Computed values

Within r²SCAN+U, RaLa2Cr2TiO9 (space group Cmmm, orthorhombic) is found to have a hole effective mass along a of 3.2 m₀, a c-axis hole effective mass of 4.6 m₀ and a b-axis hole effective mass of 7.4 m₀.
Within r²SCAN+rVV10 shifted to the HSE06 gap, IrI3 (space group R-3, rhombohedral) is found to have a real part of the refractive index at 589 nm with the electric field perpendicular to c of 3.12 and a refractive index n_c at 589 nm of 2.87.
Within r²SCAN, Sr2BiInO6 (space group Pn-3, cubic) is found to have a minimum Bi–O interatomic distance of 2.09 Å, a minimum In–O interatomic distance of 2.14 Å and a minimum Sr–O interatomic distance of 2.52 Å.
Within r²SCAN+rVV10, FrK4Br5 (space group Immm, orthorhombic) is found to have an energy separation between the two highest valence bands of 0.06 eV.
Within r²SCAN, Sc4ZrRh5 (space group P4/mmm) is found to have a principal EFG component V_zz at the Zr site of 0.58 ×10²¹ V/m², an asymmetry parameter η of the Zr EFG tensor of 0.00, a modulus of the zirconium nuclear quadrupole coupling e²Qq/h of 2.47 MHz and a frequency of the uppermost Zr NQR line of 0.741 MHz.
Within r²SCAN, TaPtAl (space group F-43m, cubic) is found to have an effective mass of electrons of 0.21 m₀.
Within r²SCAN, BaAu2F8 (space group I-4, tetragonal) is found to have an elastic modulus c16 of -4.7 GPa.
ErTl (space group Pm-3m) was studied in r²SCAN, where its net magnetic moment excluding 4f moments equals 0.00 μB per formula unit.